Calculated properties

r2SCAN+rVV10 run on β-Si3N4(0001) with 6.0 NH2 and 6.0 NH per nm², reaction N-H* + BF3 → N-BF2* + HF (first ligand exchange), 1.50 nm² cell finished: zero-point energy correction to the activation barrier from the adsorbed state = -0.13 eV, zero-point energy of the transition state relative to that of the isolated reactants = -0.04 eV, change in zero-point energy upon adsorption, before any reaction = 0.09 eV, ΔZPE (separated reactants → separated products) = -0.06 eV
r2SCAN+rVV10 run on α-cristobalite SiO2(101) surface with a single-silanol density of 4.9 nm⁻², reaction O-SiMe3* + Ti(OiPr)4 → O-Ti(OiPr)3* + SiMe3(OiPr) (inhibitor's displacement; following O-H* + SiMe3(NMe2) → O-SiMe3* + HNMe2; the grafted Si is bonded to one O of the surface), 1.63 nm² cell finished: zero-point energy correction to the activation energy from the adsorbed state = -0.04 eV, ΔZPE of the transition state relative to the separated reactants = -0.05 eV, ZPE(adsorbed state before reaction) − ZPE(separated reactants) = -0.01 eV, ΔZPE of reaction (separated reactants → separated products) = 0.00 eV
r2SCAN+rVV10 run on hydroxylated β-Ga2O3(010) surface (5.8 terminal OH nm⁻², 5.8 bridging OH nm⁻²), reaction O-H* + Ga(NEt2)3 → O-Ga(NEt2)2* + HNEt2 (first ligand exchange), 1.37 nm² cell finished: zero-point energy correction to the activation energy from the adsorbed state = -0.07 eV, ΔZPE of the transition state relative to the separated reactants = -0.08 eV, ZPE(adsorbed state before reaction) − ZPE(separated reactants) = 0.00 eV
r2SCAN+rVV10 run on otherwise clean Ge(001)-2×1 having one P atom as dimer partner of the first atom, reaction Cl* + H* → HCl(g) (recombinative desorption) at neighbouring atoms of two dimers in one row (Ge-Cl and Ge-H), 2.56 nm² cell finished: zero-point correction to the activation barrier = -0.07 eV, zero-point correction to ΔE_rxn, to the separated products = -0.06 eV
r2SCAN+rVV10 run on uncovered Ir(111) surface, reaction Ti(NMe2)4 → Ti(NMe2)3* + NMe2* (dissociative adsorption), 1.02 nm² cell (remark: crowded by its periodic images; the saddle may be that of another motion) finished: zero-point energy correction to the activation energy from the adsorbed state = -0.06 eV, ΔZPE of the transition state relative to the separated reactants = -0.03 eV
r2SCAN+rVV10 run on 2×2 adatom structure of clean Ge(111), reaction Ga(C2H5)3(g) → Ga(C2H5)2* + C2H5* (dissociative adsorption; Ga(C2H5)2 goes to the Ge rest atom and C2H5 to the Ge adatom) at an adatom and the nearest rest atom (bare Ge and bare Ge), 1.66 nm² cell finished: zero-point energy correction to the activation energy from the adsorbed state = -0.02 eV, ΔZPE of the transition state relative to the separated reactants = -0.03 eV, ZPE(adsorbed state before reaction) − ZPE(separated reactants) = -0.01 eV, ZPE correction to the reaction energy, separated reactants → product = 0.03 eV
r2SCAN+rVV10 run on hydroxylated monoclinic ZrO2(001), with 7.5 bridging OH per nm², reaction O-H* + TaCl5 → O-TaCl4* + HCl (first ligand exchange), 1.07 nm² cell (remark: the saddle may be that of another motion) finished: zero-point correction to the activation barrier (from an intermediate) = -0.10 eV, zero-point energy of the transition state relative to that of the isolated reactants = -0.08 eV
r2SCAN+rVV10 run on Al0.5Ga0.5N(0001) that is otherwise H-covered, reaction CH3* + H* → CH4(g) (recombinative desorption) at two neighbouring top atoms (Ga-CH3 and Ga-H), H on three top atoms in four, 1.02 nm² cell (remark: one random arrangement of the alloy) finished: zero-point correction to the activation barrier = -0.08 eV, zero-point vibrational energy correction to the reaction energy with the products separated = 0.01 eV
r2SCAN+rVV10 run on hydroxylated monoclinic HfO2(-111), with 2.3 terminal OH, 2.3 bridging OH and 2.3 H2O per nm², reaction O-H* + GaMe3 → O-GaMe2* + CH4 (first ligand exchange), 1.31 nm² cell (remark: other bonds change too) finished: zero-point energy correction to the activation energy from the adsorbed state = -0.13 eV, ZPE(adsorbed state before reaction) − ZPE(separated reactants) = 0.05 eV
r2SCAN+rVV10 run on 4H-SiC(0001), with one F on each top Si atom, etch step (*C)3SiF + F(g) → (*C)2SiF2 + *C• (F• breaking the Si-C back bond, from the Si side), 0.98 nm² cell (remark: on the hexagonally stacked one of this polytype's two terraces) finished: zero-point correction to the activation barrier from the adsorbed state = 0.00 eV, zero-point correction to the apparent activation barrier, measured from the separated reactants = 0.01 eV, ZPE correction to E_ads before reaction = 0.01 eV, ZPE correction to the reaction energy (separated reactants → product) = 0.06 eV
r2SCAN+rVV10 run on hydroxylated α-Al2O3(0001) with 15.3 bridging OH/nm², reaction O-H* + Cu(hfac)2 → O-Cu(hfac)* + Hhfac (first ligand exchange), 1.37 nm² cell (remark: crowded by its periodic images) finished: zero-point energy correction to the activation energy from the adsorbed state = -0.04 eV, ΔZPE of the transition state relative to the separated reactants = -0.05 eV
r2SCAN+rVV10 run on clean GaAs (110), reaction Mg(C5H5)2(g) → MgC5H5* + C5H5* (dissociative adsorption; MgC5H5 goes to the Ga atom and C5H5 to the As atom) at two top atoms that face each other across a trough (bare Ga and bare As), 1.35 nm² cell finished: zero-point vibrational energy correction to E_a, relative to an intermediate = -0.02 eV, ΔZPE of the transition state relative to the separated reactants = -0.02 eV, ZPE(adsorbed state before reaction) − ZPE(separated reactants) = 0.00 eV, ZPE correction to the reaction energy, separated reactants → product = -0.01 eV
r2SCAN+rVV10 run on (0001) facet of LaF3, ligand transfer F* + TaCl5 → Cl* + TaFCl4, which hands Cl to a top La atom (originally bonded to 9 F), 1.33 nm² cell (remark: other bonds change too; the saddle may be that of another motion) finished: zero-point correction to the activation barrier from the adsorbed state = -0.01 eV, zero-point correction to the apparent activation barrier, measured from the separated reactants = 0.02 eV
r2SCAN+rVV10 run on clean GaSb (110), reaction NH2N(CH3)2(g) → NH2* + N(CH3)2* (dissociative adsorption; NH2 goes to the Sb atom and N(CH3)2 to the Ga atom) at two bonded surface atoms (bare Ga and bare Sb), 1.58 nm² cell (remark: its electronic state is in doubt) finished: zero-point energy correction to the activation energy from the adsorbed state = -0.12 eV, ΔZPE of the transition state relative to the separated reactants = -0.04 eV
r2SCAN+rVV10 run on uncovered Re(0001) surface, reaction N2H4 → NHNH2* + H* (dissociative adsorption), 1.05 nm² cell finished: zero-point energy correction to the activation energy from the adsorbed state = -0.24 eV, ΔZPE of the transition state relative to the separated reactants = -0.16 eV, ZPE(adsorbed state before reaction) − ZPE(separated reactants) = 0.08 eV, ZPE correction to the reaction energy, separated reactants → product = -0.05 eV
r2SCAN+rVV10 run on H-terminated Si(111) (one H per surface Si atom), etch step (*Si)3SiI + HI(g) → (*Si)2SiI2 + *SiH (HI breaking the Si-Si back bond), 1.15 nm² cell finished: ZPE correction to the activation energy from the adsorbed state = -0.01 eV, ZPE(TS) − ZPE(separated reactants) = 0.01 eV, ΔE_ZPE of adsorption into the pre-reaction state = 0.02 eV, zero-point energy correction to the reaction energy relative to the separated reactants = 0.07 eV
r2SCAN+rVV10 run on H-covered Ge(110), reaction H* + H* → H2(g) (recombinative desorption) at two top atoms that face each other across a trough (Ge-H and Sn-H), 1.36 nm² cell finished: zero-point correction to the activation barrier = -0.06 eV, zero-point correction to ΔE_rxn, to the separated products = -0.12 eV
r2SCAN+rVV10 run on Si0.5Ge0.5(100)-(2×1), with one F on each dimer atom, etch step F2(g) → F (on a further Ge and a further Ge) + F (on the site's neighbour Ge), with the surface's Ge-Ge parted (the first reaction of F2 near the Si-Ge back bond of (*Ge)(*GeF)(*Si)SiF), near the site: one Ge that starts bonded to Si at 2.39, Ge at 2.44, Ge at 2.44 and Ge at 2.45 Å, 1.22 nm² cell (remark: one random arrangement of the alloy) finished: ZPE correction to the activation energy from the adsorbed state = -0.02 eV, ZPE(TS) − ZPE(separated reactants) = 0.00 eV, ΔE_ZPE of adsorption into the pre-reaction state = 0.02 eV, zero-point energy correction to the reaction energy relative to the separated reactants = 0.03 eV
r2SCAN+rVV10 run on uncovered Ta(110) surface, reaction Co(C5H5)(CO)* → Co(C5H5)* + CO* (further dissociation; following CoCp(CO)2 → Co(C5H5)(CO)* + CO*; the grafted Co is bonded to four Ta of the surface), 1.23 nm² cell (remark: a structure isn't fully relaxed; the saddle may be that of another motion) finished: zero-point correction to the activation barrier = -0.02 eV
r2SCAN+rVV10 run on otherwise clean GaN(10-10) slab with a single Sc atom in the nearest like top site that has no bond to the site, reaction H* + H* → H2(g) (recombinative desorption) at two bonded surface atoms (Ga-H and N-H), 1.32 nm² cell finished: zero-point correction to the activation barrier = -0.18 eV, zero-point correction to ΔE_rxn, to the separated products = -0.23 eV
r2SCAN+rVV10 run on otherwise uncovered GaP(110), reaction C2H5* + H* → C2H6(g) (recombinative desorption) at two top atoms that face each other across a trough (Ga-C2H5 and P-H), 1.25 nm² cell finished: zero-point correction to the activation barrier = -0.09 eV, zero-point vibrational energy correction to the reaction energy with the products separated = 0.06 eV
r2SCAN+rVV10 run on CuCl(110), ligand transfer Cl* + Si(CH3)3(NMe2) → NMe2* + SiCl(CH3)3, which hands NMe2 to a top Cu atom (originally bonded to 3 Cl), 1.60 nm² cell (remark: the whole slab distorted, so it may not be the real surface) finished: zero-point correction to the activation barrier from the adsorbed state = -0.02 eV, zero-point correction to the apparent activation barrier, measured from the separated reactants = -0.01 eV, ZPE correction to E_ads before reaction = 0 eV
r2SCAN+rVV10 run on otherwise unpassivated InN(10-10) surface, reaction H* + H* → H2(g) (recombinative desorption) at two bonded surface atoms (In-H and N-H), 1.61 nm² cell finished: zero-point correction to the activation barrier = -0.14 eV, zero-point correction to ΔE_rxn, to the separated products = -0.20 eV
r2SCAN+rVV10 run on surface-chlorinated rutile-type TiO2(110) with Cl areal densities of 2.6 nm⁻² (terminal) and 2.6 nm⁻² (bridging), etch step *TiCl2 + HCl(g) → *TiCl2-Cl + H (on 1 O), where Cl is shared with Ti (HCl splitting its H-Cl bond), at a site where one Ti atom starts bonded to O at 1.83, O at 1.84, O at 1.96, O at 2.01, Cl at 2.47, Cl at 2.50 Å, 1.15 nm² cell (remark: includes the strain of a crowded layer; sensitive to the slab's thickness; the saddle covers only a later part of the step) finished: zero-point correction to the activation barrier from the adsorbed state = 0.00 eV, zero-point correction to the apparent activation barrier, measured from the separated reactants = 0.04 eV
r2SCAN+rVV10 run on amorphous Si2N2O with NH2, OH and NH surface densities of 1.7, 3.4 and 3.4 nm⁻², respectively, etch step (*NH)(*O)SiF2 + HF(g) + HF(g) → (*NH)SiF3 + *OH + HF(g) (HF breaking the Si-O back bond, with a second HF as the proton's relay; once the site has reacted with 1 HF), at the Si that starts bonded to F at 1.58, F at 1.60, O at 1.62 and N at 1.68 Å, whose 1.62 Å bond breaks, 1.18 nm² cell (remark: a proton is already shared or passed in the adsorbed state; one patch of a glass that a learned potential made; one site of one small amorphous model; the saddle covers only a later part of the step; the surface is metastable, as it has a lower form) finished: ZPE correction to the activation energy from the adsorbed state = -0.11 eV
r2SCAN+rVV10 run on bare InP(110), etch step (*P)2(*PBr)InBr → the surface without it + InBr(g) (InBr leaving; once the site has reacted with 1 Br2), 1.47 nm² cell finished: zero-point correction to the activation barrier = -0.05 eV, ZPVE correction to the reaction energy to the isolated products = -0.05 eV
r2SCAN+rVV10 run on (01-12) facet of InF3, ligand transfer F* + AlCl(CH3)2 → Cl* + AlF(CH3)2, which hands Cl to a top In atom (originally bonded to 6 F; already with 1 Cl in place of as many F), 1.17 nm² cell (remark: other bonds change too) finished: zero-point correction to the activation barrier from the adsorbed state = 0.00 eV, zero-point correction to the apparent activation barrier, measured from the separated reactants = 0.01 eV, ΔZPE of reaction (separated reactants → separated products) = 0.00 eV
r2SCAN+rVV10 run on 2×2-reconstructed AlN(0001) surface with N adatoms and H coverage, reaction H(g) + H* → H2(g) (abstraction by a radical) at a surface N adatom, 1.00 nm² cell finished: zero-point energy correction to the activation energy from the adsorbed state = -0.02 eV, ΔZPE of the transition state relative to the separated reactants = -0.02 eV, ZPE(adsorbed state before reaction) − ZPE(separated reactants) = 0.01 eV, ΔZPE of reaction (separated reactants → separated products) = -0.04 eV
r2SCAN+rVV10 run on (10-14) facet of NiCl2, ligand transfer Cl* + Ga(CH3)3 → CH3* + GaCl(CH3)2, which hands CH3 to a top Ni atom (originally bonded to 5 Cl), 1.44 nm² cell (remark: the saddle may be that of another motion) finished: zero-point correction to the activation barrier from the adsorbed state = -0.03 eV, zero-point correction to the apparent activation barrier, measured from the separated reactants = -0.01 eV
r2SCAN+rVV10 run on hydroxylated bixbyite In2O3(111) with 3.4 bridging OH/nm², reaction O-H* + SnCl4 → O-SnCl3* + HCl (first ligand exchange), 1.78 nm² cell finished: zero-point energy correction to the activation energy from the adsorbed state = -0.08 eV, ΔZPE of the transition state relative to the separated reactants = -0.05 eV, ZPE(adsorbed state before reaction) − ZPE(separated reactants) = 0.03 eV, ΔZPE of reaction (separated reactants → separated products) = -0.07 eV
r2SCAN+rVV10 run on zinc-blende ZnS(110), with one H2S for each top Zn, a third of them split into SH and H, etch step *Zn + *SH + HF(g) + HF(g) → *Zn-F + HF(g) + H2S(g) (HF turning SH into H2S, with a second HF as the proton's relay), 1.22 nm² cell (remark: the reference surface relaxed to a lower form; the saddle covers only part of the step) finished: zero-point correction to the activation barrier from the adsorbed state = -0.08 eV, zero-point correction to the apparent activation barrier, measured from the separated reactants = 0.05 eV
r2SCAN+rVV10 run on otherwise unpassivated InAs(110) surface, reaction SiH3* → SiH2* + H* (decomposition of an adsorbed fragment; the group's H moves to a surface In atom that is two bonds from its site, and its Si atom bonds to a surface As atom that is bonded to its site) at two bonded surface atoms (In-SiH3 and As-H), 1.57 nm² cell finished: zero-point correction to the activation barrier = -0.05 eV, difference in zero-point energy between products and reactants (products minus reactants) = -0.03 eV